DFT results

When Br3RbV (P6_3/mmc, #194) is calculated with r²SCAN (remark: not the ground state), the maximum local spin moment is 2.696 Bohr magnetons. Experimentally, Br3RbV (P63/mmc) has an ordered moment of 1.5 μB (hexagonal, for V, extrapolated to 0 K).